| formula | symmetry | case | method | average volume per atom [A^3/atom] |
|---|---|---|---|---|
| orthorhombic Pb3 Si5 | Pmm2 | - | GGA-PBEsol | 27 |
| tetragonal ordered SrTi₀.₅Zr₀.₅O₃ | I4/m | - | GGA-PBEsol | 13 |
| orthorhombic ordered Ge₀.₂₅Si₀.₇₅O₂ | Cmmm | biaxially strained by +0.8% in the (001) plane | PET-OMAD-S+D3(BJ) (machine-learned potential) | 8 |
| monoclinic P1 Pb1 Se3 | P2₁/c | - | PET-OMAD-S (machine-learned potential) | 25 |